Simulation summary

r2SCAN+D3(BJ) gives SiS2 (space group Ibam) (at p = 6 GPa) a lowest optical phonon at the zone centre (negative if imaginary) of 145.1 cm⁻¹.

vdW-DF2 gives AlCoPtZr (space group F-43m) (remark: not the ground state) a net moment of 0.41 μB/atom.